Computed values

optB88-vdW on rev-vdW-DF2 geometries predicts that an ordered monolayer of the sulfonic acid C10H5F17O3S (R-SO3H → RSO3* + ½ H2, R = 1H,1H,2H,2H-perfluorodecyl) on bare Cu(100) (remark: not checked against measurements; a small difference, which magnifies errors) has a reaction energy per additional molecule as coverage goes from 2.25 to 2.63 nm⁻² (negative if favourable) of -4.5 eV and a reaction energy per additional molecule as coverage goes from 2.63 to 3.16 nm⁻² (negative if favourable) of -2.5 eV. rev-vdW-DF2//r2SCAN+rVV10 predicts that the reaction SiCl4(g) → SiCl3* + Cl* (dissociative adsorption) at the two atoms of one dimer (bare Ge and bare Ge) on otherwise chlorine-covered germanium (001)-(2×1) surface (cell cross-section 2.56 nm² parallel to the surface) (remark: not checked against measurements) has an adsorption energy prior to reaction, negative for binding of -0.57 eV and a ΔE<sub>rxn</sub> from the separated reactants to the product of -0.96 eV. PBEsol on HSE06 geometries gives Hf on Al's site next to Hf on Al's site in wurtzite AlN in P63mc (charge -1, spin 1/2, about Cs symmetry, nucleus: Al with 4 N at 1.85 to 1.91 Å, 3.34 Å from the atom with the most spin, mean of 2 alike) a Voronoi spin population of the atom of 0.004 electrons. r²SCAN predicts that B on Si's site next to Ti on Hf's site in HfSiO4 in I41/amd (charge -1, C2v symmetry, atom: the defect's B, with 4 O as neighbours) has a single-atom spring constant k<sub>max</sub> along the stiffest direction with all other atoms clamped of 26.8 eV/Å², a middle eigenvalue of the on-site force-constant matrix with all other atoms held fixed of 24.2 eV/Å² and an on-site IFC (softest axis, other atoms fixed) of 19.5 eV/Å². rev-vdW-DF2 gives the band of the bend of OH bonded to Si (mixed with the Si-O stretch of OH bonded to Si; the lower in wavenumber of 2 such; one mode per cell) at the reacting site after the step O-H* + SiMe3(NMe2) → O-SiMe3* + HNMe2 on OH-functionalized 4H-SiC(0001) with one group per top-layer Si atom (cell covering 1.0 square nanometres) (remark: an idealized termination; the product may have lower forms) a harm. freq. of 909 cm⁻¹. HSE gives a pair made of a N monovacancy and the H interstitial (V<sub>N</sub>–H<sub>i</sub>) in cubic boron nitride (charge +1, spin 1/2, about C3v symmetry, nucleus: B with 4 N at 1.55 to 1.59 Å, 4.3 Å from the atom with the most spin, mean of 3 alike) an e²qQ/h for ¹¹B of 0.48 MHz, an electric field gradient asymmetry parameter of 0.33, a Voronoi spin population of the atom of 0.008 electrons, a N<sub>s</sub>↑ − N<sub>s</sub>↓ in the atom's PAW sphere of 0.001 electrons and an integrated p spin density inside the atomic PAW sphere of 0.004 electrons. PBEsol ΔSCF on r2SCAN+rVV10 geometries gives a C atom (in C2H6Al; bonded to 3 H and Al; C-Al 1.97 Å) of the adsorbed product of the step AlMe3 → AlMe2* + Me* on clean (110) surface of GaAs (adsorbed at a surface density of 0.74 × 10¹⁴ per cm²) (remark: not checked against measurements; the product may have lower forms) a C 1s core-electron binding energy shift (ΔCEBE) relative to C attached to 3 H and Al in an isolated Al(CH3)3 molecule of -1.17 eV. HSE gives N on O's site near the interface of amorphous Al2O3 on amorphous InGaZnO4 (2.6 Å into the amorphous Al2O3 from interface 2, at a site bonded to 2 Al) (remark: one site in one model; its depth differs with its charge) a net spin moment of the cell at charge +2 of 1 μB, a d(N–O), shortest bond of the N atom, q = +2 of 1.406 Å, an IAO-based partial atomic charge on N at total charge +2 of -0.29 e and a Hirshfeld spin population of the most spin-polarized atom, N, charge state +2 of 0.69 μB. HSE gives a pair made of Hf-site Mg and an O monovacancy (MgHf–VO) in hafnium zirconate in Pc, No. 7 (polar orthorhombic phase, Hf and Zr in alternate (001) planes, charge -1, spin 1/2, on the O site with 2 Hf and 1 Zr at a mean 2.11 Å, about C1 symmetry, nucleus: O with 1 Hf at 2.01 Å, 1 Zr at 2.10 Å and 1 Mg at 2.12 Å, 3.14 Å from the atom with the most spin) a smallest-magnitude principal value of the ¹⁷O hyperfine tensor of -19.1 MHz, an intermediate-magnitude principal value of the ¹⁷O hyperfine tensor of -19.3 MHz, a ¹⁷O A-tensor eigenvalue of largest magnitude of -28.1 MHz and a core contribution to the ¹⁷O Fermi contact term of 2.05 MHz. r2SCAN+rVV10 predicts that the reaction N-H* + ScCp3 → N-Sc(C5H5)2* + CpH (first ligand exchange) on β-Si3N4(0001) with 6.0 NH2 and 6.0 NH per nm² (1.50 nm² cell) (remark: a ligand has slipped in that state) has a vibrational zero-point contribution to the adsorption energy ΔE<sub>ads</sub> in the pre-reaction complex of -0.01 eV. r²SCAN predicts that an O atom (bonded to 4 Zn; 3.23 Å from the defect) at an O vacancy (charge +2; the missing O was bonded to 2 In and 2 Zn; nearest metals In at 2.4 Å, In at 2.5 Å, Zn at 2.6 Å, Zn at 2.6 Å and Zn at 3.4 Å) in non-crystalline In-Zn oxide of metal composition In:Zn = 1:5 (remark: not checked against measurements; a learned potential made the glass; without the cell's charged background, about 0.2 eV higher per unit of positive charge; with the core hole its sign may differ) has an initial-state ΔBE(O 1s) vs. the O mean in the defect-free film of 0.43 eV and a change in the atom's initial-state O 1s binding energy on introducing the defect of 0.12 eV. r2SCAN with semicore states gives an O atom (bonded to 3 Ga at 1.84 to 2.00 Å) (the higher in coupling of 2 such) in a-Ga<sub>2</sub>O<sub>3</sub> (pristine structure from quench run 8) (remark: such values missed their lab check; a learned potential made the glass; the sign means little, as η is near 1) an electric quadrupole coupling constant C_Q of the O-17 nucleus of 5.79 MHz. HSE06 at r2SCAN's lattice gives a pair made of Ga-site B and Ga-site B (BGa–BGa) in gallium(III) nitride (charge +1, C1 symmetry, local vibrational mode: the 3rd highest of 13 found about its light atoms, mostly of atoms other than the defect's B and B) (remark: further local modes may be missing) a harm. freq. of 825 cm⁻¹. r2SCAN on HSE06 geometries predicts that a pair made of Hf-site Mg and an O monovacancy (MgHf–VO) in o-hafnium dioxide in Pca2<sub>1</sub>, No. 29 (charge +1, spin 1/2, on the O site with 3 Hf at a mean 2.10 Å, about C1 symmetry, nucleus: O with 3 Hf at 2.04 to 2.23 Å, 2.56 Å from the atom with the most spin) (remark: this charge is never the stable one; the electron may be partly the host's own) has a C<sub>Q</sub>(¹⁷O) of 1.97 MHz and a Voronoi spin population of the atom of 0.105 electrons. r²SCAN predicts that an O vacancy (charge +1) in non-crystalline In-Ga oxide of metal composition In:Ga = 1:2 (remark: not checked against measurements; a learned potential made the glass; such forms are almost never the stable ones; some sites may ionize in a larger cell) has a mean overall electron spin resonance rms line width due to In, Ga and H hyperfine structure across 28 sites of 174.6 mT, a lowest root-mean-square width of the overall ESR hyperfine envelope from In, Ga and H nuclei among 28 sites of 51.7 mT, an rms width of the whole ESR spectrum from In, Ga and H hyperfine splittings (largest of 28 sites) of 638.6 mT and a site-to-site variability (1σ) of the overall EPR envelope width, taken as a standard deviation, from In, Ga and H hyperfine structure (28 sites) of 143.9 mT. HSE06 at r2SCAN's lattice gives N on O's site in monoclinic ZrO2 in P21/c (charge +2, at a 3-fold site of O, C1 symmetry) a d(N–O) at the defect of 1.369 Å. r2SCAN+rVV10 gives Ag-doped antipolar orthorhombic Pbca ZrO<sub>2</sub> with 6.25% Ag on the cation sites and 4.69% charge-compensating O vacancies on the O sites (0 GPa, Zr<sub>30</sub>Ag<sub>2</sub>O<sub>61</sub> quasirandom supercell, single configuration) an ECN(Ag) of 5.2, an average first-shell bond length of Ag of 2.429 Å, an ECN(Zr) of 6.5, an average first-shell bond length of Zr of 2.136 Å, an ECN(O) of 3.3 and an average first-shell bond length of O of 2.138 Å. harmonic transition-state theory on optB88-vdW//rev-vdW-DF2 predicts that the reaction C6H6* → cyclo[CCHCHCHCHCH]* + H* on Ru/Si-terminated CsCl-type RuSi(110) precovered with 14.4 Si per nm² (0.97 nm² of surface per periodic cell) (remark: the same calculation in rev-vdW-DF2 missed its lab check on clean surfaces' barriers) has a log10 of the forward rate constant in s⁻¹ at 200 °C of -1.6, a log10 of the forward rate constant in s⁻¹ at 300 °C of 0.8, a log10 of the forward rate constant in s⁻¹ at 400 °C of 2.5 and a base-10 logarithm of the reactive sticking coefficient at 300 °C of -9.2. RPBE//rev-vdW-DF2 gives the surface reaction Ir(CH<sub>2</sub>CHCH<sub>2</sub>)(CO)<sub>3</sub>* + O* ⟶ Ir(CH<sub>2</sub>CHCH<sub>2</sub>)(CO)<sub>2</sub>* + CO<sub>2</sub>* on the Ir(100) slab (remark: only an estimate, as no saddle converged) an activation barrier from reactants adsorbed at infinite separation of 1.34 eV. r2SCAN+rVV10 gives the band of the Si-H stretch of SiH bonded to three Si (4 modes per cell) at the reacting site before the step Si-H* + Mo(NtBu)2(NMe2)2 → Si-Mo(NtBu)2(NMe2)* + HNMe2 on H-passivated Si(100)-2×1 surface made up of H–Si–Si–H dimers (cell covering 1.2 square nanometres) a min. harmonic freq. in the band of 2152 cm⁻¹, a highest harmonic frequency in the band of 2160 cm⁻¹, a harmonic wavenumber for polarization perpendicular to the surface of 2160 cm⁻¹ and a harmonic vibrational frequency (E ∥ surface) of 2154 cm⁻¹. optB88-vdW//rev-vdW-DF2 predicts that AlCl3 on Al/Ni-terminated NiAl(110) with 3.2 preadsorbed PF3 per nm² (0.94 nm² cell) (remark: the same calculation in rev-vdW-DF2 missed its lab check on clean surfaces) has an E<sub>ad</sub> (negative = bound) of -1.41 eV and a coverage-induced change in adsorption energy from the clean surface (positive if weaker) of 0.32 eV. RPBE on r2SCAN geometries gives vacancy-mediated migration of Mn in dinickel silicide in Pnma, No. 62 (Ni-site species + V_Ni pair, cell setting b < a < c, chemical-potential range cut off by elemental precipitation or spontaneous vacancies, stability against other compounds not imposed) (remark: the same calculation in r2SCAN missed its lab check; diffusion in real samples may be far faster) a Ni-rich activation energy for diffusion via equilibrium vacancies of 2.28 eV and a Si-rich activation energy for diffusion via equilibrium vacancies of 1.51 eV. RPBE on r2SCAN geometries gives one impact of a neutral 50 eV Ar atom on bare α-Al2O3(0001) (incident along the normal, aimed at a point 0.1 Å from the highest Al atom, on a line that passes 0.10 Å from Al at the top and 1.61 Å from O 0.1 Å below the top, slab at 0 K, at the moment of the greatest force on the projectile) (remark: not checked against measurements; one trajectory, not a mean) a potential energy referenced to the undisturbed surface and a distant projectile of 24.52 eV. binary-encounter-Bethe (BEB) theory on G0W0 levels//ωB97X-D3(BJ) predicts that gaseous IF (name: iodine monofluoride) (remark: this method missed its lab check) has a peak total electron-impact ionisation cross-section of 5.93 Å².